[r2SCANh] MoV7Ta7PoO40 [Cm]: computed E_g = 3.5 eV
[HSE06 hybrid DFT] Zn2PdO4 [Cmmm]: computed E_g = 2.9 eV
[DD-RSH-CAM with spin-orbit coupling] Cd2Li8As2Se3 [R-3m]: computed E_g = 2.2 eV
[r2SCAN meta-GGA] Sc4CaO6 [C2/m]: computed E_g = 0.0 eV
[HSE06 hybrid DFT] TlGaSe2-type InTlS2: computed E_g = 2.4 eV; vs expt.: band gap 2.2 eV (indirect)
[r2SCAN+rVV10] Pd3Pb3Bi4 [R-3], no spin: computed E_g = 0.0 eV
[HSE06 hybrid DFT] HfSeS [P-3m1]: computed E_g = 1.1 eV
[GW (G0W0 from r2SCAN)] NaNbSeS [P63mc], start: r²SCAN: computed E_g = 1.1 eV
[DD-r2SCANH with spin-orbit coupling] CdPb2S3 [P2_1/m]: computed E_g = 1.3 eV
[HSE06 hybrid DFT] Sr12Ge3SiO8 [I23]: computed E_g = 1.6 eV
[HSE06 hybrid DFT] LiRb2Ge3As [P2_13]: computed E_g = 2.1 eV
[DD-RSH-CAM with spin-orbit coupling] AlLiTe2 [I-42d]: computed E_g = 3.3 eV